crystal, system, theory, "d_Si-O (new bond, final state) [angstrom]"
α-cristobalite SiO₂(101) surface with a single-silanol density of 4.9 nm⁻², "reaction O-SiMe3* + SiCl4 → O-SiCl3* + SiMe3Cl (inhibitor's displacement; following O-H* + SiMe3(NMe2) → O-SiMe3* + HNMe2; the grafted Si is bonded to one O of the surface), surface supercell of 1.63 nm²", r2SCAN+rVV10, 1.60